gas-phase reaction [SnMe2]2 → 2 SnMe2 by a collision-limit estimate on PBE0-D3(BJ) (remark: not checked against measurements) -> log10 of an upper bound on the high-pressure rate constant in s⁻¹ at 200 °C 3.5, log10 of an upper bound on the high-pressure rate constant in s⁻¹ at 300 °C 6.0, log10 of an upper bound on the high-pressure rate constant in s⁻¹ at 400 °C 7.8
gas-phase reaction [ZrF4]2 → 2 ZrF4 by a collision-limit estimate on ωB97M-V//PBE0-D3(BJ) (remark: not checked against measurements) -> log10 of an upper bound on the high-pressure rate constant in s⁻¹ at 200 °C 6.6, log10 of an upper bound on the high-pressure rate constant in s⁻¹ at 300 °C 8.5, log10 of an upper bound on the high-pressure rate constant in s⁻¹ at 400 °C 9.9
the gas-phase reaction [AlH2(OMe)]2 → 2 AlH2(OMe) by a collision-limit estimate on ωB97M(2)//PBE0-D3(BJ) (remark: not checked against measurements) -> log10 of an upper bound on the high-pressure rate constant in s⁻¹ at 200 °C -7.0, log10 of an upper bound on the high-pressure rate constant in s⁻¹ at 300 °C -2.3, log10 of an upper bound on the high-pressure rate constant in s⁻¹ at 400 °C 0.9
gas-phase reaction Si(CH2SiMe3)(OMe)3 → Si(OMe)3 + CH2SiMe3 by a collision-limit estimate on ωB97M-V//PBE0-D3(BJ) (remark: not checked against measurements) -> log10 of an upper bound on the high-pressure rate constant in s⁻¹ at 200 °C -25.7, log10 of an upper bound on the high-pressure rate constant in s⁻¹ at 300 °C -17.6, log10 of an upper bound on the high-pressure rate constant in s⁻¹ at 400 °C -11.9
gas-phase reaction Ti(SiCl3)(NMe2)3 → Ti(NMe2)3 + SiCl3 by a collision-limit estimate on PBE0-D3(BJ) (remark: not checked against measurements) -> log10 of an upper bound on the high-pressure rate constant in s⁻¹ at 200 °C -11.0, log10 of an upper bound on the high-pressure rate constant in s⁻¹ at 300 °C -5.6, log10 of an upper bound on the high-pressure rate constant in s⁻¹ at 400 °C -1.8
gas-phase reaction BH2(SiMe3) → BH2 + SiMe3 by a collision-limit estimate on ωB97M-V//PBE0-D3(BJ) (remark: not checked against measurements) -> log10 of an upper bound on the high-pressure rate constant in s⁻¹ at 200 °C -23.2, log10 of an upper bound on the high-pressure rate constant in s⁻¹ at 300 °C -16.0, log10 of an upper bound on the high-pressure rate constant in s⁻¹ at 400 °C -11.1
the gas-phase reaction IrCp(C2H4)(CO) → IrCp(CO) + C2H4 by a collision-limit estimate on ωB97M-V//PBE0-D3(BJ) (remark: not checked against measurements; a ground state's spin is unsure) -> log10 of an upper bound on the high-pressure rate constant in s⁻¹ at 200 °C -7.9, log10 of an upper bound on the high-pressure rate constant in s⁻¹ at 300 °C -3.2, log10 of an upper bound on the high-pressure rate constant in s⁻¹ at 400 °C 0.1
gas-phase reaction InCl3 → InCl2 + Cl by a collision-limit estimate on CCSD(T)//PBE0-D3(BJ) (remark: not checked against measurements) -> log10 of an upper bound on the high-pressure rate constant in s⁻¹ at 200 °C -21.7, log10 of an upper bound on the high-pressure rate constant in s⁻¹ at 300 °C -14.9, log10 of an upper bound on the high-pressure rate constant in s⁻¹ at 400 °C -10.1
gas-phase reaction BMe2(NMe2) → BMe(NMe2) + Me by a collision-limit estimate on PBE0-D3(BJ) (remark: not checked against measurements) -> log10 of an upper bound on the high-pressure rate constant in s⁻¹ at 200 °C -26.8, log10 of an upper bound on the high-pressure rate constant in s⁻¹ at 300 °C -18.9, log10 of an upper bound on the high-pressure rate constant in s⁻¹ at 400 °C -13.3
the gas-phase reaction InMe2(NEt2) → InMe(NEt2) + Me by a collision-limit estimate on PBE0-D3(BJ) (remark: not checked against measurements) -> log10 of an upper bound on the high-pressure rate constant in s⁻¹ at 200 °C -9.9, log10 of an upper bound on the high-pressure rate constant in s⁻¹ at 300 °C -5.0, log10 of an upper bound on the high-pressure rate constant in s⁻¹ at 400 °C -1.5
gas-phase reaction LaHCl2 → LaCl2 + H by a collision-limit estimate on ωB97M-V//PBE0-D3(BJ) (remark: not checked against measurements) -> log10 of an upper bound on the high-pressure rate constant in s⁻¹ at 200 °C -17.2, log10 of an upper bound on the high-pressure rate constant in s⁻¹ at 300 °C -11.5, log10 of an upper bound on the high-pressure rate constant in s⁻¹ at 400 °C -7.4
gas-phase reaction In(OSiMe3)3 → In(OSiMe3)2 + OSiMe3 by a collision-limit estimate on PBE0-D3(BJ) (remark: not checked against measurements) -> log10 of an upper bound on the high-pressure rate constant in s⁻¹ at 200 °C -18.0, log10 of an upper bound on the high-pressure rate constant in s⁻¹ at 300 °C -11.2, log10 of an upper bound on the high-pressure rate constant in s⁻¹ at 400 °C -6.4
gas-phase reaction ZrCl3(OEt) → ZrCl3 + OEt by a collision-limit estimate on PBE0-D3(BJ) (remark: not checked against measurements) -> log10 of an upper bound on the high-pressure rate constant in s⁻¹ at 200 °C -32.6, log10 of an upper bound on the high-pressure rate constant in s⁻¹ at 300 °C -23.6, log10 of an upper bound on the high-pressure rate constant in s⁻¹ at 400 °C -17.2
gas-phase reaction AgI → Ag + I by a collision-limit estimate on PBE0-D3(BJ) (remark: not checked against measurements) -> log10 of an upper bound on the high-pressure rate constant in s⁻¹ at 200 °C -11.0, log10 of an upper bound on the high-pressure rate constant in s⁻¹ at 300 °C -6.6, log10 of an upper bound on the high-pressure rate constant in s⁻¹ at 400 °C -3.5
gas-phase reaction NiCl2(thf) → NiCl2 + THF, thf: tetrahydrofuran by a collision-limit estimate on ωB97M-V//PBE0-D3(BJ) (remark: not checked against measurements) -> log10 of an upper bound on the high-pressure rate constant in s⁻¹ at 200 °C 5.9, log10 of an upper bound on the high-pressure rate constant in s⁻¹ at 300 °C 7.9, log10 of an upper bound on the high-pressure rate constant in s⁻¹ at 400 °C 9.2
gas-phase reaction NI → N + I by a collision-limit estimate on PBE0-D3(BJ) (remark: not checked against measurements) -> log10 of an upper bound on the high-pressure rate constant in s⁻¹ at 200 °C -4.9, log10 of an upper bound on the high-pressure rate constant in s⁻¹ at 300 °C -1.5, log10 of an upper bound on the high-pressure rate constant in s⁻¹ at 400 °C 0.9
gas-phase reaction MgCp2 → MgCp + Cp by a collision-limit estimate on r²SCAN-D4//PBE0-D3(BJ) (remark: not checked against measurements) -> log10 of an upper bound on the high-pressure rate constant in s⁻¹ at 200 °C -16.2, log10 of an upper bound on the high-pressure rate constant in s⁻¹ at 300 °C -9.9, log10 of an upper bound on the high-pressure rate constant in s⁻¹ at 400 °C -5.5
gas-phase reaction B(NH2)(NMe2)2 → B(NH2)(NMe2) + NMe2 by a collision-limit estimate on r²SCAN-D4//PBE0-D3(BJ) (remark: not checked against measurements) -> log10 of an upper bound on the high-pressure rate constant in s⁻¹ at 200 °C -25.6, log10 of an upper bound on the high-pressure rate constant in s⁻¹ at 300 °C -17.6, log10 of an upper bound on the high-pressure rate constant in s⁻¹ at 400 °C -12.0
the gas-phase reaction ZrF4(PH3) → ZrF4 + PH3 by a collision-limit estimate on PBE0-D3(BJ) (remark: not checked against measurements) -> log10 of an upper bound on the high-pressure rate constant in s⁻¹ at 200 °C 12.3, log10 of an upper bound on the high-pressure rate constant in s⁻¹ at 300 °C 13.0
gas-phase reaction CoI(CO)4 → CoI(CO)3 + CO by a collision-limit estimate on ωB97M(2)//PBE0-D3(BJ) (remark: not checked against measurements; far from the other functionals; a ground state's spin is unsure) -> log10 of an upper bound on the high-pressure rate constant in s⁻¹ at 200 °C -3.5, log10 of an upper bound on the high-pressure rate constant in s⁻¹ at 300 °C 0.4, log10 of an upper bound on the high-pressure rate constant in s⁻¹ at 400 °C 3.2
gas-phase reaction Sb(vinyl)Cl2 → SbCl2 + vinyl by a collision-limit estimate on PBE0-D3(BJ) (remark: not checked against measurements) -> log10 of an upper bound on the high-pressure rate constant in s⁻¹ at 200 °C -10.6, log10 of an upper bound on the high-pressure rate constant in s⁻¹ at 300 °C -5.5, log10 of an upper bound on the high-pressure rate constant in s⁻¹ at 400 °C -1.9
gas-phase reaction ScCl2(OSiMe3) → ScCl2 + OSiMe3 by a collision-limit estimate on ωB97M-V//PBE0-D3(BJ) (remark: not checked against measurements; unsure, as CCSD(T) disagrees) -> log10 of an upper bound on the high-pressure rate constant in s⁻¹ at 200 °C -42.0, log10 of an upper bound on the high-pressure rate constant in s⁻¹ at 300 °C -31.4, log10 of an upper bound on the high-pressure rate constant in s⁻¹ at 400 °C -23.9
the gas-phase reaction MnCp(CO)2(NCMe) → MnCp(CO)(NCMe) + CO, NCMe: acetonitrile by a collision-limit estimate on PBE0-D3(BJ) (remark: not checked against measurements) -> log10 of an upper bound on the high-pressure rate constant in s⁻¹ at 200 °C 2.1, log10 of an upper bound on the high-pressure rate constant in s⁻¹ at 300 °C 5.2, log10 of an upper bound on the high-pressure rate constant in s⁻¹ at 400 °C 7.3
gas-phase reaction MoF4(OH) → MoF4 + OH by a collision-limit estimate on r²SCAN-D4//PBE0-D3(BJ) (remark: not checked against measurements) -> log10 of an upper bound on the high-pressure rate constant in s⁻¹ at 200 °C -20.9, log10 of an upper bound on the high-pressure rate constant in s⁻¹ at 300 °C -14.2, log10 of an upper bound on the high-pressure rate constant in s⁻¹ at 400 °C -9.4
gas-phase reaction Hf(NH2)2(NMe2)2 → Hf(NH2)2(NMe2) + NMe2 by a collision-limit estimate on ωB97M(2)//PBE0-D3(BJ) (remark: not checked against measurements) -> log10 of an upper bound on the high-pressure rate constant in s⁻¹ at 200 °C -24.0, log10 of an upper bound on the high-pressure rate constant in s⁻¹ at 300 °C -16.4, log10 of an upper bound on the high-pressure rate constant in s⁻¹ at 400 °C -11.2
gas-phase reaction MoFCl4 → MoFCl3 + Cl by a collision-limit estimate on PBE0-D3(BJ) (remark: not checked against measurements) -> log10 of an upper bound on the high-pressure rate constant in s⁻¹ at 200 °C -5.5, log10 of an upper bound on the high-pressure rate constant in s⁻¹ at 300 °C -1.6, log10 of an upper bound on the high-pressure rate constant in s⁻¹ at 400 °C 1.2
the gas-phase reaction Ag(hfac)(OH2) → Ag(hfac) + H2O, hfac: hexafluoroacetylacetonato by a collision-limit estimate on PBE0-D3(BJ) (remark: not checked against measurements) -> log10 of an upper bound on the high-pressure rate constant in s⁻¹ at 200 °C 10.1, log10 of an upper bound on the high-pressure rate constant in s⁻¹ at 300 °C 11.2, log10 of an upper bound on the high-pressure rate constant in s⁻¹ at 400 °C 12.0
gas-phase reaction BH3(PH3) → BH3 + PH3 by a collision-limit estimate on ωB97M(2)//PBE0-D3(BJ) (remark: not checked against measurements) -> log10 of an upper bound on the high-pressure rate constant in s⁻¹ at 200 °C 6.9, log10 of an upper bound on the high-pressure rate constant in s⁻¹ at 300 °C 8.6, log10 of an upper bound on the high-pressure rate constant in s⁻¹ at 400 °C 9.9
gas-phase reaction [PbCl2]2 → 2 PbCl2 by a collision-limit estimate on r²SCAN-D4//PBE0-D3(BJ) (remark: not checked against measurements) -> log10 of an upper bound on the high-pressure rate constant in s⁻¹ at 200 °C 4.2, log10 of an upper bound on the high-pressure rate constant in s⁻¹ at 300 °C 6.7, log10 of an upper bound on the high-pressure rate constant in s⁻¹ at 400 °C 8.5
gas-phase reaction [GaMe2(OH)]2 → 2 GaMe2(OH) by a collision-limit estimate on ωB97M(2)//PBE0-D3(BJ) (remark: not checked against measurements) -> log10 of an upper bound on the high-pressure rate constant in s⁻¹ at 200 °C 0.9, log10 of an upper bound on the high-pressure rate constant in s⁻¹ at 300 °C 4.2, log10 of an upper bound on the high-pressure rate constant in s⁻¹ at 400 °C 6.6
gas-phase reaction Ru(CO)4(py) → Ru(CO)4 + pyridine, py: pyridine by a collision-limit estimate on PBE0-D3(BJ) (remark: not checked against measurements) -> log10 of an upper bound on the high-pressure rate constant in s⁻¹ at 200 °C 6.5, log10 of an upper bound on the high-pressure rate constant in s⁻¹ at 300 °C 8.6, log10 of an upper bound on the high-pressure rate constant in s⁻¹ at 400 °C 10.0
the gas-phase reaction V(NH2)4 → V(NH2)3 + NH2 by a collision-limit estimate on PBE0-D3(BJ) (remark: not checked against measurements) -> log10 of an upper bound on the high-pressure rate constant in s⁻¹ at 200 °C -14.8, log10 of an upper bound on the high-pressure rate constant in s⁻¹ at 300 °C -8.9, log10 of an upper bound on the high-pressure rate constant in s⁻¹ at 400 °C -4.7